Simulation summary

O segregated at the Σ3 (111)[1-10] symmetric tilt grain boundary in fcc Al, best interstitial site found, one segregated atom per 0.83 nm² of boundary plane by r²SCAN (remark: this method missed its lab check) → energy of the segregated solute minus that of the solute on an interstitial site in bulk Al -0.01 eV
isolated neutral P–Fe atom pair, zero of energy at infinitely separated atoms, lowest electronic state obtained by scalar-relativistic MP2 (remark: not checked against measurements) → V(r = 1.3 Å) 11.13 eV, V(r = 1.5 Å) 4.010 eV, V(r = 1.6 Å) 1.023 eV, V(r = 1.8 Å) -1.294 eV
aluminum vacancy on a D022-structured Al3Hf surface with (112) orientation and an outermost Al layer, as-cleaved surface cell kept, top atoms shifted to the lowest minimum found by r²SCAN (remark: not checked against measurements; its lowest form is Hf vacancy plus Hf on Al's site) → Vineyard prefactor for hopping across [11-1] 3.6 THz, unstable-mode frequency at the saddle point, across [11-1] (magnitude) 3.3 THz
CHNH2(a) → NH2(a) + CH(a) at the Si-terminated NbSi2(10-12) surface by harmonic transition-state theory on rev-vdW-DF2 (remark: this method missed its lab check on barriers) → log₁₀(k_−1/s⁻¹), reverse step, per site with θ = 1 for each reacting adsorbate, T = 300 °C -6.8
O vacancy decorated with 2 H atoms near the amorphous HfO2/amorphous InGa3Zn2O8 interface, 2.5 Å deep in a-InGa3Zn2O8, measured from interface 1 by HSE (remark: one site in one model; includes a wider rearrangement of the stack; a lower structure may be missing; not checked against measurements) → total energy gain from adding 2 free H atoms, charge state +2 throughout 5.85 eV
interstitial O in amorphous In-Ga-Zn oxide (In:Ga:Zn = 1:4:1), at a site where it rests at charge 0 as a peroxide ion, with O bonded to Ga at 1.95 Å, Ga at 2.09 Å, and O bonded to Ga at 1.92 Å, Ga at 1.96 Å by r²SCAN (remark: a learned potential made the glass; not checked against measurements, and a related check on crystals missed; a single hole may be bound too weakly; one site in one model) → effective electron–electron correlation energy U -0.05 eV
clean (111) surface of copper, reaction 2 C6H5S* → (C6H5S)2 at a full inhibitor layer of benzenethiol (bound by PhSH → C6H5S* + ½ H2; 5.4 per nm²), lateral cell area: 1.48 nm² by rev-vdW-DF2//r2SCAN+rVV10 (remark: r2SCAN+rVV10 missed its lab check on layers' densities and losses; from a constrained structure, not a true saddle) → ΔE‡ 1.60 eV
Mo(110) with 3.6 F per nm² on its terrace, etch step *MoF4 + *F → MoF5(g) (the Mo is an adatom, and takes F from the terrace), 1.12 nm² cell by transition-state theory on r2SCAN+rVV10 (remark: not checked against measurements; a higher saddle may lie on the way; the products lie above the transition state) → log10(k/s⁻¹) for barrier crossing at 25 °C -3.7, log10(k/s⁻¹) for barrier crossing at 250 °C 3.2, log10(k/s⁻¹) for barrier crossing at 600 °C 6.9
Mn in place of one Ru atom 2.1 Å below the Ru(0001) surface by rev-vdW-DF2 (remark: this method missed its lab check on pure metals) → energy of substituting a free manganese atom for ruthenium, with the removed atom going to solid ruthenium -4.09 eV, E_segr from a like site at 4.2 Å depth to this site (negative if exothermic) -0.24 eV
Sc,F-codoped polar orthorhombic Hf0.5Zr0.5O2 (Pca2₁) with Sc on 6.25% of cation sites and F on 3.12% of anion sites, 0 GPa, Hf15Zr15Sc2O62F2 quasirandom supercell, single configuration by HSE06 on r2SCAN+rVV10 geometries (remark: not checked against measurements) → calculated VBM–CBM gap (counting any defect levels) 5.69 eV
amorphous indium zinc oxide with an atomic In:Zn ratio of 1:3, Zn atom (with a share of the trapped electrons; neighbours O at 1.98, 2.06 and 2.15 Å; nearest metal Zn at 2.44 Å; 1.75 Å from the defect) at an O vacancy holding one H (charge -1; as H on metal; the missing O was bonded to 4 Zn; nearest metals Zn at 1.3 Å, Zn at 1.7 Å, Zn at 1.7 Å, Zn at 2.8 Å and In at 3.3 Å) by HSE06 on r2SCAN geometries (remark: such values missed their lab check; a learned potential made the glass; it may ionize in a larger cell; metals trap two of the electrons, and in HSE06 such forms are almost never as stable as charge +1; includes a lasting rearrangement of the glass) → QCC C_Q for Zn-67 -23.6 MHz, quadrupolar asymmetry parameter ηQ 0.36
4H-SiC [P63mc], vacancy of Si, 4H polytype, charge -1, spin 3/2, on the hexagonal site of Si, about C3v symmetry, nucleus: Si with 4 C at 1.88 to 1.89 Å, 4.74 Å from the atom with the most spin, mean of 3 alike by HSE → N↑ − N↓ in the atom's Voronoi cell -0.001 electrons
the gas-phase dissociative electron attachment e⁻ + SiH(OMe)3 → SiH(OMe)2⁻ + OCH3 by ωB97M-V//ωB97X-D3(BJ) (remark: not checked against measurements) → thermochemical reaction threshold ΔE(0 K) 3.84 eV
first transition state in the aqueous cleavage of the Si-Si bond of Si(SiH3)(OH)2-SiH3 (a cluster model of silicon) by water (helped by ethylenediamine), 3 further explicit waters, etchant at 1 mol/L, associative path; at this point: Si-O forms and 2 H transfers by B3LYP-D4/C-PCM → length of the Si–Si bond to the leaving group 2.347 Å, magnitude of the imaginary frequency ν‡ 168 cm-1, interatomic distance r(Si-O) for the developing bond 2.369 Å, angle between the forming bond and the leaving-group bond 78 deg
dissociation step *CH3OH → *CH3 + *OH on the (110) facet of IrAl terminated by both Al and Ir by rev-vdW-DF2 (remark: not checked against measurements) → energy change of the surface reaction, each species adsorbed on its own -0.57 eV
Cl⁻ production by DEA to gas-phase SiCl2(C2H4) with SiCl(C2H4) as the neutral fragment by ωB97M-V//ωB97X-D3(BJ) (remark: not checked against measurements) → thermochemical reaction threshold ΔE(0 K) 0.96 eV
NbRu [P4/mmm], r2SCAN structure by r²SCAN (remark: the lattice has imaginary phonons at 295 K in one or more functionals) → vF (Fermi-surface average) 5.68 ×10⁵ m/s
gas-phase DEA pathway from GaCl2(OH2) to Cl plus a GaCl(OH2)⁻ ion consisting of weakly bound subunits by B2GP-PLYP-D3(BJ)//ωB97X-D3(BJ) (remark: not checked against measurements) → thermochemical reaction threshold ΔE(0 K) 2.00 eV
hydroxylated monoclinic HfO2(001), with 7.6 bridging OH per nm², reaction O-H* + ZrCp(NMe2)3 → O-Zr(C5H5)(NMe2)2* + HNMe2 (first ligand exchange), 1.06 nm² cell by transition-state theory on ωB97M-V//r2SCAN+rVV10 (remark: r2SCAN+rVV10 missed its lab check on barriers; a lower path may exist; crowded by its periodic images) → log10(k/s⁻¹) from the adsorbed state at 100 °C 10.6, log10(k/s⁻¹) from the adsorbed state at 200 °C 11.2, log10(k/s⁻¹) from the adsorbed state at 300 °C 11.5, log10(k/s⁻¹) from the adsorbed state at 400 °C 11.8
Ge in place of one Rh atom 4.5 Å below the stepped Rh(211) surface by rev-vdW-DF2 → Ge height above the topmost atoms of the clean surface -4.56 Å, Ge displacement from the ideal lattice site 0.01 Å, shortest d(Ge–Rh) 2.67 Å, net Bader charge of Ge 0.48 e, largest shift in a host atom's position 0.03 Å
methyl-terminated amorphous SiO2 with residual OH (2.8 Si-CH3 and 1.4 OH per nm²), a model of SiOCH, reaction Ru(tmm)(CO)3 → Ru(tmm)(CO)2* + CO (Ru(tmm)(CO)3 = tricarbonyl(trimethylenemethane)ruthenium) at a full inhibitor layer of butylphosphonic acid (bound by BuPO3H2 + OH* → PC4H10O3* + H2O; 0.7 per nm²), lateral cell area: 1.45 nm² by ωB97M-V//r2SCAN+rVV10 (remark: not checked against measurements; one patch of a glass that a learned potential made; the slab may have a lower form) → ΔE‡ relative to the separated reactants 0.99 eV, ΔE‡ (from the adsorbed state) 1.64 eV, change in transition-state energy due to the inhibitor (inhibited − uninhibited, most favorable site on each) -0.12 eV, adsorbed-product state energy with respect to the isolated reactants 0.84 eV, overall reaction energy, separated reactants to separated products 1.04 eV
H-covered Ge(001)-2×1, with one Ga atom as the first atom's partner in its dimer, reaction H* + H* → H2(g) (recombinative desorption) at neighbouring atoms of two dimers in one row (Ge-H and Ge-H), no H on Ga, 2.56 nm² cell by rev-vdW-DF2//r2SCAN+rVV10 (remark: not checked against measurements) → reaction energy to the separated products 1.04 eV, pre-desorption reaction energy (to adsorbed products) 0.98 eV, desorption energy E_des (gaseous product) 0.06 eV
Hf(NH3)Cl4 on the mixed hafnium/nitrogen-terminated HfN (100) surface by rev-vdW-DF2 (remark: the program warned about an electronic state) → closest Hf(ads)–N(surf) contact 2.20 Å, nearest-neighbor distance from adsorbate Hf to surface Hf 3.20 Å, closest Cl(ads)–Hf(surf) contact 2.60 Å, Hf–Cl bond length in the adsorbate 2.53 Å, Hf–N bond length in the adsorbate 2.40 Å, N–H bond length in the adsorbate 1.02 Å
Ga–P bond cleavage in Ga(OH)2(H2O)-PH2 (GaP cluster model) by acetic acid in aqueous solution, 3 additional explicit water molecules, 1 M etchant, pathway in which the metal first binds the incoming group by PBE0-D3(BJ)/SMD//B3LYP-D4 (remark: this method missed its lab check; the change with temperature is unreliable; the metal has fewer neighbors than in many solids, so may react far more easily than its film; the metal may hold too few waters; ωB97M-V's barriers on metals are below measured ones) → log10(k_Eyring/s⁻¹) per bond at 80 °C with 1 mol/L etchant 3.9